gas-phase dissociation Me2C=CH2⁺ → CH3C(CH2)2 + H⁺, parent molecule: isobutene by ωB97M-V//ωB97X-D3(BJ) (remark: not checked against measurements) → fragmentation energy at 0 K 8.30 eV
adlayer of Cp on Si-terminated HfSi(210) (axes b < c < a), 1.07 nm² cell by r2SCAN+rVV10//rev-vdW-DF2 (remark: not checked against measurements) → ΔEf per adsorbate at 0.9 nm^-2 vs. CH4(g) and H2(g), mean 5.13 eV, ΔEf per adsorbate at 1.9 nm^-2 vs. CH4(g) and H2(g), mean 5.17 eV, ΔEf per adsorbate at 2.8 nm^-2 vs. CH4(g) and H2(g), mean 5.28 eV, ΔEf per adsorbate at 3.7 nm^-2 vs. CH4(g) and H2(g), mean 5.44 eV